First-principles data

1. fluorite-type strontium dichloride(111) (Fm-3m, no. 225), 4.0 Å film: PW91 (remark: doubtful: it includes the strain energy of another functional's geometry) specific surface energy 0.15 J m⁻²
2. GaIn₂P₃(100) (I-4m2, no. 119), 8.1 Å film: DFT (LDA) (remark: doubtful: it includes the strain energy of another functional's geometry) specific surface energy 0.82 J m⁻²